DFT results

## Rb2U2S5 in Cmce
r2SCAN+rVV10 results
EFG tensor eigenvalue V_zz for Rb: -5.26 ×10²¹ V/m²
EFG asymmetry parameter η at the Rb site: 0.57
absolute value of the nuclear quadrupole coupling constant of rubidium: 17.0 MHz
highest Rb NQR frequency: 8.95 MHz

## C8H17N3O5 in P21
r2SCAN+rVV10 results
m_e* at 7° from [101]: 5.2 m_e
m_e* along b: 6.3 m_e
m_e* at 17° from [10−1]: 17 m_e

## TiYSbO6 in P-31c
r2SCAN results
ΔH_f: -2.84 eV per atom

## CrSeS in P-6m2
HSE06 results
calculated E_g^dir: 0.45 eV